We ran RPBE//rev-vdW-DF2 on CH₃CHOH on Ir(111) at an initial Cp coverage of 1.9 nm⁻² (periodic surface cell of 1.61 square nanometres) (remark: the same calculation in rev-vdW-DF2 missed its lab check on clean surfaces; the layer has a lower arrangement that the search missed) and found that its formation energy referenced to gas-phase CH₄, H₂O and H₂ is 2.63 eV.